Relaxed structures from a DFT study of Al(CH3CH(CH2)CH3)2(CH2CHCH2) adsorbed on Al-terminated NiAl(100)

They can include metastable forms and reference structures, such as a clean host or a free molecule. Learned potentials proposed many of the starting structures, and made any amorphous part.

A slab (Al73C11H23Ni54), relaxed in rev-vdW-DF2 with the first 72 atoms held:
161
Lattice="12.2214 0 0 0 12.2214 0 0 0 30" pbc="T T F"
Al 2.037 0 6
Al 6.111 0 6
Al 10.184 0 6
Al 0 2.037 6
Al 4.074 2.037 6
Al 8.148 2.037 6
Al 2.037 4.074 6
Al 6.111 4.074 6
Al 10.184 4.074 6
Al 0 6.111 6
Al 4.074 6.111 6
Al 8.148 6.111 6
Al 2.037 8.148 6
Al 6.111 8.148 6
Al 10.184 8.148 6
Al 0 10.184 6
Al 4.074 10.184 6
Al 8.148 10.184 6
Ni 0 0 7.44
Ni 4.074 0 7.44
Ni 8.148 0 7.44
Ni 2.037 2.037 7.44
Ni 6.111 2.037 7.44
Ni 10.184 2.037 7.44
Ni 0 4.074 7.44
Ni 4.074 4.074 7.44
Ni 8.148 4.074 7.44
Ni 2.037 6.111 7.44
Ni 6.111 6.111 7.44
Ni 10.184 6.111 7.44
Ni 0 8.148 7.44
Ni 4.074 8.148 7.44
Ni 8.148 8.148 7.44
Ni 2.037 10.184 7.44
Ni 6.111 10.184 7.44
Ni 10.184 10.184 7.44
Al 2.037 0 8.881
Al 6.111 0 8.881
Al 10.184 0 8.881
Al 0 2.037 8.881
Al 4.074 2.037 8.881
Al 8.148 2.037 8.881
Al 2.037 4.074 8.881
Al 6.111 4.074 8.881
Al 10.184 4.074 8.881
Al 0 6.111 8.881
Al 4.074 6.111 8.881
Al 8.148 6.111 8.881
Al 2.037 8.148 8.881
Al 6.111 8.148 8.881
Al 10.184 8.148 8.881
Al 0 10.184 8.881
Al 4.074 10.184 8.881
Al 8.148 10.184 8.881
Ni 0 0 10.321
Ni 4.074 0 10.321
Ni 8.148 0 10.321
Ni 2.037 2.037 10.321
Ni 6.111 2.037 10.321
Ni 10.184 2.037 10.321
Ni 0 4.074 10.321
Ni 4.074 4.074 10.321
Ni 8.148 4.074 10.321
Ni 2.037 6.111 10.321
Ni 6.111 6.111 10.321
Ni 10.184 6.111 10.321
Ni 0 8.148 10.321
Ni 4.074 8.148 10.321
Ni 8.148 8.148 10.321
Ni 2.037 10.184 10.321
Ni 6.111 10.184 10.321
Ni 10.184 10.184 10.321
Al 6.113 0.021 11.769
Al 0.006 2.031 11.77
Al 4.068 2.029 11.775
Al 8.147 2.038 11.759
Al 2.029 4.057 11.777
Al 6.102 4.076 11.797
Al 10.186 4.072 11.779
Al 4.07 6.113 11.761
Al 8.132 6.124 11.755
Al 12.204 6.111 11.759
Al 10.196 8.15 11.786
Al 2.044 8.158 11.784
Al 6.11 8.162 11.776
Al 0.02 10.179 11.785
Al 4.069 10.172 11.787
Al 8.166 10.186 11.762
Al 2.041 12.208 11.8
Al 10.184 12.217 11.755
Ni 8.166 0.017 13.247
Ni 10.164 2.008 13.197
Ni 4.032 4.098 13.224
Ni 2.045 6.103 13.184
Ni 6.069 6.133 13.207
Ni 10.107 6.102 13.241
Ni 6.168 10.231 13.176
Ni 10.187 10.211 13.226
Ni 4.078 12.2 13.244
Ni 12.201 12.217 13.205
Ni 2.024 2.055 13.338
Ni 6.152 2.058 13.254
Ni 0.026 4.049 13.255
Ni 8.141 4.067 13.254
Ni 4.027 8.086 13.287
Ni 0.077 8.163 13.28
Ni 8.163 8.182 13.326
Ni 2.067 10.106 13.394
Al 12.16 6.098 14.513
Al 6.121 0.015 14.627
Al 10.196 0.004 14.641
Al 4.105 2.043 14.565
Al 12.176 2.008 14.62
Al 8.168 2.05 14.641
Al 10.198 4.044 14.621
Al 8.087 6.103 14.557
Al 6.08 8.193 14.579
Al 10.241 8.165 14.596
Al 4.162 10.171 14.609
Al 8.155 10.22 14.637
Al 12.204 10.207 14.636
Al 2.029 12.208 14.625
Al 2.01 4.116 14.723
Al 6.099 4.077 14.708
Al 4.109 6.054 14.733
Al 2.041 8.043 14.789
C 2.232 4.814 16.611
H 8.242 6.294 16.637
C 3.229 5.995 16.674
C 2.546 7.398 16.654
H 1.258 5.113 17.046
H 3.253 8.152 17.044
Al 5.418 4.987 17.1
H 2.591 3.975 17.227
H 1.68 7.384 17.344
H 6.148 7.481 17.326
H 4.329 2.74 17.599
H 3.724 5.972 17.681
C 7.978 6.403 17.742
H 8.383 8.546 17.69
C 6.458 6.541 17.83
H 8.055 4.226 17.96
H 9.818 7.547 18.06
C 4.893 3.439 18.249
C 8.731 7.643 18.217
H 9.594 5.046 18.31
C 8.5 5.131 18.406
H 5.837 2.897 18.468
H 6.183 6.688 18.893
H 2.811 1.927 19.311
H 8.555 7.796 19.295
H 3.295 4.367 19.39
H 8.25 5.134 19.48
C 4.125 3.654 19.567
C 3.499 2.345 20.061
H 4.284 1.594 20.25
H 5.453 5.219 20.343
C 5.027 4.253 20.65
H 5.867 3.572 20.867
H 2.937 2.492 20.997
H 4.473 4.412 21.587

A slab (Al73C11H23Ni54), relaxed in rev-vdW-DF2 with the first 72 atoms held:
161
Lattice="12.2214 0 0 0 12.2214 0 0 0 30" pbc="T T F"
Al 2.037 0 6
Al 6.111 0 6
Al 10.184 0 6
Al 0 2.037 6
Al 4.074 2.037 6
Al 8.148 2.037 6
Al 2.037 4.074 6
Al 6.111 4.074 6
Al 10.184 4.074 6
Al 0 6.111 6
Al 4.074 6.111 6
Al 8.148 6.111 6
Al 2.037 8.148 6
Al 6.111 8.148 6
Al 10.184 8.148 6
Al 0 10.184 6
Al 4.074 10.184 6
Al 8.148 10.184 6
Ni 0 0 7.44
Ni 4.074 0 7.44
Ni 8.148 0 7.44
Ni 2.037 2.037 7.44
Ni 6.111 2.037 7.44
Ni 10.184 2.037 7.44
Ni 0 4.074 7.44
Ni 4.074 4.074 7.44
Ni 8.148 4.074 7.44
Ni 2.037 6.111 7.44
Ni 6.111 6.111 7.44
Ni 10.184 6.111 7.44
Ni 0 8.148 7.44
Ni 4.074 8.148 7.44
Ni 8.148 8.148 7.44
Ni 2.037 10.184 7.44
Ni 6.111 10.184 7.44
Ni 10.184 10.184 7.44
Al 2.037 0 8.881
Al 6.111 0 8.881
Al 10.184 0 8.881
Al 0 2.037 8.881
Al 4.074 2.037 8.881
Al 8.148 2.037 8.881
Al 2.037 4.074 8.881
Al 6.111 4.074 8.881
Al 10.184 4.074 8.881
Al 0 6.111 8.881
Al 4.074 6.111 8.881
Al 8.148 6.111 8.881
Al 2.037 8.148 8.881
Al 6.111 8.148 8.881
Al 10.184 8.148 8.881
Al 0 10.184 8.881
Al 4.074 10.184 8.881
Al 8.148 10.184 8.881
Ni 0 0 10.321
Ni 4.074 0 10.321
Ni 8.148 0 10.321
Ni 2.037 2.037 10.321
Ni 6.111 2.037 10.321
Ni 10.184 2.037 10.321
Ni 0 4.074 10.321
Ni 4.074 4.074 10.321
Ni 8.148 4.074 10.321
Ni 2.037 6.111 10.321
Ni 6.111 6.111 10.321
Ni 10.184 6.111 10.321
Ni 0 8.148 10.321
Ni 4.074 8.148 10.321
Ni 8.148 8.148 10.321
Ni 2.037 10.184 10.321
Ni 6.111 10.184 10.321
Ni 10.184 10.184 10.321
Al 2.021 0.005 11.782
Al 10.192 0.005 11.79
Al 0.002 2.024 11.785
Al 4.066 2.031 11.784
Al 8.15 2.029 11.767
Al 2.049 4.074 11.755
Al 6.125 4.061 11.755
Al 10.186 4.068 11.761
Al 0.011 6.128 11.781
Al 4.071 6.115 11.775
Al 8.157 6.113 11.795
Al 2.026 8.152 11.773
Al 6.11 8.152 11.758
Al 10.188 8.156 11.777
Al 4.074 10.188 11.757
Al 8.146 10.166 11.77
Al 12.214 10.194 11.803
Al 6.093 12.22 11.762
Ni 4.127 4.078 13.199
Ni 8.173 4.06 13.212
Ni 12.212 4.078 13.172
Ni 6.123 6.119 13.228
Ni 10.221 6.084 13.214
Ni 4.082 8.167 13.2
Ni 2.052 10.19 13.196
Ni 4.074 12.201 13.231
Ni 8.095 12.195 13.171
Ni 1.991 2.019 13.287
Ni 6.107 2.008 13.313
Ni 10.235 2.08 13.277
Ni 2.023 6.14 13.277
Ni 8.103 8.131 13.281
Ni 6.083 10.174 13.252
Ni 10.18 10.191 13.269
Ni 12.204 0.07 13.384
Ni 0.006 8.124 13.353
Al 2.093 4.083 14.511
Al 10.107 0.013 14.616
Al 4.045 2.036 14.619
Al 8.182 2.001 14.565
Al 6.135 4.091 14.567
Al 4.08 6.119 14.628
Al 6.074 8.131 14.62
Al 10.148 8.121 14.572
Al 2.077 8.183 14.627
Al 0.015 10.199 14.634
Al 4.054 10.18 14.642
Al 8.128 10.196 14.603
Al 2.061 12.196 14.637
Al 6.101 12.193 14.64
Al 10.147 4.119 14.714
Al 0.023 6.054 14.726
Al 8.156 6.101 14.72
Al 0.009 2.135 14.778
C 11.743 2.785 16.641
C 11.005 4.155 16.628
C 11.944 5.383 16.613
H 9.793 7.927 16.993
H 11.068 2.012 17.05
H 8.089 2.629 17.101
Al 8.666 5.143 17.129
H 0.675 5.154 17.13
H 11.49 6.217 17.173
H 0.392 2.84 17.323
H 6.643 3.596 17.341
H 7.339 8.159 17.482
H 10.44 4.159 17.593
C 7.691 3.487 17.696
H 8.213 9.704 17.667
C 9.433 7.929 18.064
C 8.108 8.684 18.076
C 9.241 6.473 18.516
H 10.637 9.705 18.489
H 7.127 0.986 18.806
H 11.472 8.164 18.812
C 10.5 8.678 18.866
H 5.727 2.06 19.028
H 10.173 6.088 18.969
H 9.54 1.954 19.103
H 7.729 8.772 19.108
C 7.667 3.062 19.175
H 8.486 6.441 19.327
C 6.749 1.85 19.379
C 9.072 2.757 19.698
H 9.73 3.639 19.651
H 7.256 3.902 19.768
H 10.209 8.739 19.927
H 6.694 1.555 20.439
H 9.043 2.421 20.746

A slab (Al73C11H23Ni54), relaxed in rev-vdW-DF2 with the first 72 atoms held:
161
Lattice="12.2214 0 0 0 12.2214 0 0 0 30" pbc="T T F"
Al 2.037 0 6
Al 6.111 0 6
Al 10.184 0 6
Al 0 2.037 6
Al 4.074 2.037 6
Al 8.148 2.037 6
Al 2.037 4.074 6
Al 6.111 4.074 6
Al 10.184 4.074 6
Al 0 6.111 6
Al 4.074 6.111 6
Al 8.148 6.111 6
Al 2.037 8.148 6
Al 6.111 8.148 6
Al 10.184 8.148 6
Al 0 10.184 6
Al 4.074 10.184 6
Al 8.148 10.184 6
Ni 0 0 7.44
Ni 4.074 0 7.44
Ni 8.148 0 7.44
Ni 2.037 2.037 7.44
Ni 6.111 2.037 7.44
Ni 10.184 2.037 7.44
Ni 0 4.074 7.44
Ni 4.074 4.074 7.44
Ni 8.148 4.074 7.44
Ni 2.037 6.111 7.44
Ni 6.111 6.111 7.44
Ni 10.184 6.111 7.44
Ni 0 8.148 7.44
Ni 4.074 8.148 7.44
Ni 8.148 8.148 7.44
Ni 2.037 10.184 7.44
Ni 6.111 10.184 7.44
Ni 10.184 10.184 7.44
Al 2.037 0 8.881
Al 6.111 0 8.881
Al 10.184 0 8.881
Al 0 2.037 8.881
Al 4.074 2.037 8.881
Al 8.148 2.037 8.881
Al 2.037 4.074 8.881
Al 6.111 4.074 8.881
Al 10.184 4.074 8.881
Al 0 6.111 8.881
Al 4.074 6.111 8.881
Al 8.148 6.111 8.881
Al 2.037 8.148 8.881
Al 6.111 8.148 8.881
Al 10.184 8.148 8.881
Al 0 10.184 8.881
Al 4.074 10.184 8.881
Al 8.148 10.184 8.881
Ni 0 0 10.321
Ni 4.074 0 10.321
Ni 8.148 0 10.321
Ni 2.037 2.037 10.321
Ni 6.111 2.037 10.321
Ni 10.184 2.037 10.321
Ni 0 4.074 10.321
Ni 4.074 4.074 10.321
Ni 8.148 4.074 10.321
Ni 2.037 6.111 10.321
Ni 6.111 6.111 10.321
Ni 10.184 6.111 10.321
Ni 0 8.148 10.321
Ni 4.074 8.148 10.321
Ni 8.148 8.148 10.321
Ni 2.037 10.184 10.321
Ni 6.111 10.184 10.321
Ni 10.184 10.184 10.321
Al 6.101 0.005 11.797
Al 0.004 2.023 11.753
Al 4.068 2.033 11.789
Al 8.148 2.038 11.777
Al 2.069 4.072 11.754
Al 6.13 4.083 11.777
Al 10.186 4.065 11.787
Al 0.009 6.099 11.759
Al 4.071 6.122 11.77
Al 8.141 6.115 11.756
Al 2.035 8.152 11.79
Al 6.105 8.151 11.759
Al 10.177 8.155 11.777
Al -0.001 10.168 11.761
Al 4.066 10.203 11.783
Al 8.142 10.197 11.775
Al 2.048 12.214 11.788
Al 10.167 12.211 11.781
Ni 10.206 2.002 13.221
Ni 6.114 2.051 13.213
Ni 0.049 4.039 13.15
Ni 4.127 4.136 13.24
Ni 6.122 6.135 13.246
Ni 10.16 6.101 13.224
Ni 8.117 8.142 13.207
Ni 12.206 8.083 13.208
Ni 4.08 8.153 13.208
Ni 6.104 10.181 13.212
Ni 12.213 12.22 13.184
Ni 8.17 0.005 13.349
Ni 1.995 1.979 13.28
Ni 8.185 4.13 13.282
Ni 2.043 6.106 13.342
Ni 2.053 10.227 13.306
Ni 10.156 10.211 13.281
Ni 3.999 0.004 13.386
Al 2.07 4.027 14.527
Al 12.206 10.116 14.524
Al 6.1 0.013 14.628
Al 4.09 2.091 14.596
Al 8.158 2.084 14.587
Al 6.137 4.083 14.642
Al 12.171 6.062 14.597
Al 4.108 6.151 14.639
Al 8.153 6.152 14.632
Al 10.165 8.144 14.625
Al 2.029 8.167 14.631
Al 6.101 8.168 14.644
Al 4.097 10.152 14.642
Al 8.113 10.153 14.623
Al 12.173 2.052 14.68
Al 10.242 4.063 14.676
Al 10.235 12.208 14.737
Al 1.932 12.219 14.787
C 10.895 0.337 16.624
C 1.282 0.512 16.648
H 1.86 3.859 16.64
C 12.137 1.259 16.667
Al 11.545 3.582 16.994
H 2.065 1.178 17.055
H 10.06 0.812 17.167
H 8.839 4.957 17.23
H 11.109 11.611 17.156
H 1.226 11.861 17.328
H 1.252 5.33 17.399
C 1.177 4.227 17.462
H 12.122 1.762 17.67
H 3.806 3.38 17.912
H 10.854 6.211 17.982
H 9.41 2.67 18.098
C 10.049 3.545 18.322
C 9.185 4.818 18.28
H 3.603 5.009 18.597
H 9.373 6.974 18.6
C 3.351 3.945 18.743
C 9.991 6.063 18.656
C 1.83 3.756 18.779
H 7.322 3.827 18.84
H 1.63 2.674 18.913
C 7.929 4.694 19.147
H 7.298 5.595 19.072
H 10.426 3.39 19.352
H 3.823 3.609 19.68
H 10.383 5.98 19.683
H 1.412 5.583 19.882
H 0.14 4.351 20.043
C 1.226 4.5 19.974
H 8.201 4.557 20.207
H 1.679 4.159 20.917

A slab (Al73C11H23Ni54), relaxed in rev-vdW-DF2 with the first 72 atoms held:
161
Lattice="12.2214 0 0 0 12.2214 0 0 0 30" pbc="T T F"
Al 2.037 0 6
Al 6.111 0 6
Al 10.184 0 6
Al 0 2.037 6
Al 4.074 2.037 6
Al 8.148 2.037 6
Al 2.037 4.074 6
Al 6.111 4.074 6
Al 10.184 4.074 6
Al 0 6.111 6
Al 4.074 6.111 6
Al 8.148 6.111 6
Al 2.037 8.148 6
Al 6.111 8.148 6
Al 10.184 8.148 6
Al 0 10.184 6
Al 4.074 10.184 6
Al 8.148 10.184 6
Ni 0 0 7.44
Ni 4.074 0 7.44
Ni 8.148 0 7.44
Ni 2.037 2.037 7.44
Ni 6.111 2.037 7.44
Ni 10.184 2.037 7.44
Ni 0 4.074 7.44
Ni 4.074 4.074 7.44
Ni 8.148 4.074 7.44
Ni 2.037 6.111 7.44
Ni 6.111 6.111 7.44
Ni 10.184 6.111 7.44
Ni 0 8.148 7.44
Ni 4.074 8.148 7.44
Ni 8.148 8.148 7.44
Ni 2.037 10.184 7.44
Ni 6.111 10.184 7.44
Ni 10.184 10.184 7.44
Al 2.037 0 8.881
Al 6.111 0 8.881
Al 10.184 0 8.881
Al 0 2.037 8.881
Al 4.074 2.037 8.881
Al 8.148 2.037 8.881
Al 2.037 4.074 8.881
Al 6.111 4.074 8.881
Al 10.184 4.074 8.881
Al 0 6.111 8.881
Al 4.074 6.111 8.881
Al 8.148 6.111 8.881
Al 2.037 8.148 8.881
Al 6.111 8.148 8.881
Al 10.184 8.148 8.881
Al 0 10.184 8.881
Al 4.074 10.184 8.881
Al 8.148 10.184 8.881
Ni 0 0 10.321
Ni 4.074 0 10.321
Ni 8.148 0 10.321
Ni 2.037 2.037 10.321
Ni 6.111 2.037 10.321
Ni 10.184 2.037 10.321
Ni 0 4.074 10.321
Ni 4.074 4.074 10.321
Ni 8.148 4.074 10.321
Ni 2.037 6.111 10.321
Ni 6.111 6.111 10.321
Ni 10.184 6.111 10.321
Ni 0 8.148 10.321
Ni 4.074 8.148 10.321
Ni 8.148 8.148 10.321
Ni 2.037 10.184 10.321
Ni 6.111 10.184 10.321
Ni 10.184 10.184 10.321
Al 2.072 4.08 11.748
Al 8.146 10.183 11.735
Al 2.034 0.005 11.789
Al 6.093 0 11.784
Al 4.075 2.039 11.783
Al 12.216 2.018 11.763
Al 8.145 2.082 11.793
Al 6.148 4.074 11.827
Al 10.143 4.069 11.816
Al 8.148 6.044 11.833
Al 4.086 6.11 11.764
Al 12.211 6.127 11.753
Al 6.098 8.138 11.773
Al 10.198 8.148 11.778
Al 2.024 8.154 11.762
Al 4.073 10.202 11.767
Al 12.219 10.186 11.781
Al 10.2 12.21 11.775
Ni 0.058 4.094 13.106
Ni 8.135 8.139 13.084
Ni 8.145 12.21 13.144
Ni 10.191 1.98 13.223
Ni 2.014 2.055 13.198
Ni 2.019 6.122 13.206
Ni 4.061 8.161 13.165
Ni 2.034 10.202 13.201
Ni 6.099 2.009 13.267
Ni 4.087 4.127 13.281
Ni 6.109 6.079 13.326
Ni 10.204 6.104 13.276
Ni 12.216 8.118 13.265
Ni 6.087 10.198 13.294
Ni 10.204 10.21 13.284
Ni 4.104 12.207 13.339
Ni 12.178 12.213 13.356
Ni 8.176 4.173 13.8
Al 8.147 10.116 14.505
Al 2.031 0.009 14.636
Al 8.159 1.914 14.589
Al 4.022 2.049 14.59
Al 0.021 2.076 14.607
Al 10.385 4.027 14.627
Al 2.029 4.085 14.612
Al 0.029 6.087 14.633
Al 4.018 6.197 14.591
Al 2.042 8.166 14.622
Al 6.095 8.158 14.639
Al 10.169 8.168 14.641
Al 0.032 10.149 14.631
Al 4.032 10.142 14.626
Al 5.999 4.019 14.728
Al 8.168 6.343 14.742
Al 6.162 12.201 14.738
Al 10.122 12.195 14.751
Al 8.078 3.724 16.449
H 5.458 4.981 16.478
C 6.858 0.414 16.6
C 9.466 0.52 16.607
C 8.125 1.317 16.625
H 10.27 1.151 17.025
C 6.117 4.267 17.04
H 6.031 0.923 17.121
H 10.391 5.825 17.123
H 7.063 11.712 17.175
H 9.368 11.866 17.278
H 4.798 2.582 17.377
H 3.407 4.638 17.505
H 8.112 1.86 17.593
H 6.633 5.037 17.659
H 10.196 3.33 17.773
C 9.392 4.076 17.916
H 8.181 6.633 17.916
C 5.186 3.444 17.957
C 10.027 5.464 18.108
C 3.978 4.288 18.381
H 12.003 4.701 18.632
C 9.015 6.489 18.623
H 9.485 7.474 18.769
H 6.738 2.235 18.95
H 8.884 3.782 18.858
H 4.304 5.176 18.947
H 3.292 3.708 19.018
C 11.245 5.391 19.034
C 5.907 2.91 19.196
H 11.716 6.38 19.153
H 8.594 6.167 19.591
H 5.208 2.35 19.836
H 6.313 3.744 19.793
H 10.954 5.03 20.034

A slab (Al73C11H23Ni54), relaxed in rev-vdW-DF2 with the first 72 atoms held:
161
Lattice="12.2214 0 0 0 12.2214 0 0 0 30" pbc="T T F"
Al 2.037 0 6
Al 6.111 0 6
Al 10.184 0 6
Al 0 2.037 6
Al 4.074 2.037 6
Al 8.148 2.037 6
Al 2.037 4.074 6
Al 6.111 4.074 6
Al 10.184 4.074 6
Al 0 6.111 6
Al 4.074 6.111 6
Al 8.148 6.111 6
Al 2.037 8.148 6
Al 6.111 8.148 6
Al 10.184 8.148 6
Al 0 10.184 6
Al 4.074 10.184 6
Al 8.148 10.184 6
Ni 0 0 7.44
Ni 4.074 0 7.44
Ni 8.148 0 7.44
Ni 2.037 2.037 7.44
Ni 6.111 2.037 7.44
Ni 10.184 2.037 7.44
Ni 0 4.074 7.44
Ni 4.074 4.074 7.44
Ni 8.148 4.074 7.44
Ni 2.037 6.111 7.44
Ni 6.111 6.111 7.44
Ni 10.184 6.111 7.44
Ni 0 8.148 7.44
Ni 4.074 8.148 7.44
Ni 8.148 8.148 7.44
Ni 2.037 10.184 7.44
Ni 6.111 10.184 7.44
Ni 10.184 10.184 7.44
Al 2.037 0 8.881
Al 6.111 0 8.881
Al 10.184 0 8.881
Al 0 2.037 8.881
Al 4.074 2.037 8.881
Al 8.148 2.037 8.881
Al 2.037 4.074 8.881
Al 6.111 4.074 8.881
Al 10.184 4.074 8.881
Al 0 6.111 8.881
Al 4.074 6.111 8.881
Al 8.148 6.111 8.881
Al 2.037 8.148 8.881
Al 6.111 8.148 8.881
Al 10.184 8.148 8.881
Al 0 10.184 8.881
Al 4.074 10.184 8.881
Al 8.148 10.184 8.881
Ni 0 0 10.321
Ni 4.074 0 10.321
Ni 8.148 0 10.321
Ni 2.037 2.037 10.321
Ni 6.111 2.037 10.321
Ni 10.184 2.037 10.321
Ni 0 4.074 10.321
Ni 4.074 4.074 10.321
Ni 8.148 4.074 10.321
Ni 2.037 6.111 10.321
Ni 6.111 6.111 10.321
Ni 10.184 6.111 10.321
Ni 0 8.148 10.321
Ni 4.074 8.148 10.321
Ni 8.148 8.148 10.321
Ni 2.037 10.184 10.321
Ni 6.111 10.184 10.321
Ni 10.184 10.184 10.321
Al 6.106 0.016 11.783
Al 10.179 0.013 11.769
Al 4.086 2.042 11.78
Al 8.137 2.044 11.803
Al 12.206 2.028 11.777
Al 2.044 4.07 11.759
Al 6.107 4.066 11.789
Al 10.175 4.071 11.776
Al 4.077 6.109 11.774
Al 8.166 6.11 11.767
Al 12.217 6.104 11.8
Al 2.048 8.131 11.756
Al 10.185 8.147 11.761
Al 6.111 8.168 11.76
Al 0.002 10.184 11.778
Al 4.077 10.195 11.786
Al 8.142 10.184 11.751
Al 2.037 12.201 11.757
Ni 6.131 6.162 13.148
Ni 2.036 2.043 13.174
Ni 0.035 4.034 13.214
Ni 2.044 6.066 13.219
Ni 8.158 8.176 13.246
Ni 2.032 10.101 13.246
Ni 6.142 10.182 13.236
Ni 10.159 10.179 13.179
Ni 8.143 12.196 13.195
Ni 12.191 0.021 13.254
Ni 4.09 0.07 13.271
Ni 10.205 2.033 13.349
Ni 4.026 4.03 13.28
Ni 8.142 4.069 13.29
Ni 10.194 6.158 13.279
Ni 12.218 8.14 13.259
Ni 4.104 8.161 13.313
Ni 6.038 2.063 13.379
Al 2.027 12.16 14.507
Al 8.13 2.008 14.631
Al 10.219 4.109 14.566
Al 6.093 4.16 14.614
Al 4.116 6.081 14.591
Al 8.127 6.136 14.586
Al 2.034 8.083 14.563
Al 6.135 8.144 14.639
Al 10.195 8.191 14.631
Al 4.092 10.237 14.598
Al 8.159 10.2 14.644
Al 12.19 10.199 14.62
Al 6.133 12.203 14.635
Al 10.152 12.181 14.626
Al 0.055 2.005 14.713
Al 1.992 4.108 14.729
Al 12.217 6.098 14.72
Al 3.976 2.033 14.778
C 0.741 2.251 16.601
C 3.328 2.524 16.644
C 1.938 3.228 16.647
H 2.196 8.231 16.663
H 10.318 4.253 16.838
H 4.09 3.217 17.046
H 1.01 1.284 17.07
Al 0.841 5.459 17.132
H 12.122 2.646 17.194
H 3.296 1.653 17.328
H 3.335 6.147 17.51
H 9.884 6.643 17.47
H 1.921 3.761 17.632
H 8.406 5.644 17.552
C 2.258 8.007 17.779
H 4.405 8.386 17.786
C 10.259 4.542 17.937
C 2.367 6.489 17.927
H 0.076 8.109 17.92
C 9.403 5.803 17.999
H 3.413 9.844 18.076
H 8.569 3.18 18.201
H 0.895 9.656 18.233
C 3.49 8.761 18.273
C 11.682 4.815 18.442
C 0.97 8.566 18.378
H 10.157 2.443 18.537
C 9.567 3.369 18.63
H 12.095 3.92 18.941
H 9.256 6.108 19.049
H 2.409 6.246 19.009
H 11.641 5.595 19.228
H 3.605 8.619 19.36
H 0.937 8.362 19.46
H 9.443 3.583 19.704
